Simulation summary

* tetragonal Ti2CS2 (I4/mmm, no. 139): r2SCAN meta-GGA (remark: doubtful) electronic density of states near the Fermi level (within about 0.2 eV) 0.193 states/eV per atom
* fcc Ga: LAK electronic density of states near the Fermi level (within about 0.2 eV) 0.371 states/eV per atom, mean Fermi speed 16.83 10⁵ m/s
* Os (P63/mmc): DFT (PBE) electronic density of states near the Fermi level (within about 0.2 eV) 0.595 states/eV per atom, mean Fermi speed 7.750 10⁵ m/s
* rhombohedral HfVO4 (hafnium vanadium oxide) (R-3m, no. 166): TPSS electronic density of states near the Fermi level (within about 0.2 eV) 0.491 states/eV per atom, spin polarization P close to the Fermi level 100 %, maximum site-projected spin moment 1.072 μ_B
* Sr2HfNbO6 (P4/mmm): DFT (PBEsol) electronic density of states near the Fermi level (within about 0.2 eV) 0.228 states/eV per atom
* hexagonal ZrN (zirconium nitride) (P6_3/mmc, no. 194): optB88-vdW electronic density of states near the Fermi level (within about 0.2 eV) 0.265 states/eV per atom
* rhombohedral Gd2SeP (R-3m, no. 166), +1% (0001) biaxial strain: DFT (PBE) (remark: doubtful) electronic density of states near the Fermi level (within about 0.2 eV) 0.552 states/eV per atom
* tetragonal Ni2NF (P-4m2, no. 115): DFT (PBEsol) (remark: doubtful) electronic density of states near the Fermi level (within about 0.2 eV) 0.347 states/eV per atom
* orthorhombic Ti3NbSi4 (titanium niobium silicide) (Pmmm, no. 47): LDA+SOC electronic density of states near the Fermi level (within about 0.2 eV) 0.615 states/eV per atom
* rhombohedral RuNiSi4 (ruthenium nickel silicide) (R-3m, no. 166): WC electronic density of states near the Fermi level (within about 0.2 eV) 0.350 states/eV per atom
* trigonal Ti2NbN3 (titanium niobium nitride) (P-3m1, no. 164), -0.5% (0001) biaxial strain: DFT (PBE) electronic density of states near the Fermi level (within about 0.2 eV) 0.456 states/eV per atom, mean biaxial stress (tension positive) -2.411 GPa
* rhombohedral TiBiAl2O6 (titanium bismuth aluminum oxide) (R32, no. 155): SCAN electronic density of states near the Fermi level (within about 0.2 eV) 0.293 states/eV per atom, spin polarization P close to the Fermi level 100 %, maximum site-projected spin moment 0.972 μ_B